yttrium disilicide (YSi2) (space group P6/mmm), Gd substitutional on Y, 1 in 8 / PET-OMat-S (machine-learned potential) / substitution energy: -0.16 eV
HfSnPtSe6 (space group Cm), sheet, 2 layers / LDA / ionization energy: 5.76 eV
CsNaPo (space group P4/nmm), (100) slab, 8.0 Å film / r2SCAN / electron affinity: 2.16 eV
SrCaSe3S (space group Aem2) / WC (remark: doubtful: it includes the strain energy of another functional's geometry) / ΔH_mix relative to SrCaSe4 (P4/nbm) and SrCaS4 (P4/nbm): 12.21 meV atom⁻¹